Calculated properties

UNiSb₂ (space group P4/nmm), (101)-oriented surface, 7.7 Å film
functional: GGA-PBEsol
net magnetization: 0.49 μ_B/atom

manganese diantimonide (space group Pa-3), (001)-oriented surface, 6.5 Å film
functional: r²SCAN
net magnetization: 1.09 μ_B/atom

VHfTaO6 (space group P42nm), (100) surface, 4.7 Å film
functional: r²SCAN
net magnetization: 0.22 μ_B/atom

AuCu3-type TmIn₃
functional: GGA-PBEsol
net magnetization: 0.30 μ_B/atom

YNpH₄ (space group P4/mmm)
functional: GGA-PBEsol
net magnetization: 0.67 μ_B/atom

MnCo₅Zn₂ (space group I4/mmm), (100)-oriented surface, 4.0 Å film
functional: GGA-PBEsol
net magnetization: 1.40 μ_B/atom

CrIr₄, slab cut parallel to the (110) plane, about 8 Å thick ({210} on the underlying cubic axes)
functional: GGA-PBEsol
net magnetization: 0.21 μ_B/atom

MnFeAl₄ (space group P4/mmm)
functional: PBEsol+SOC
net magnetization: 0.16 μ_B/atom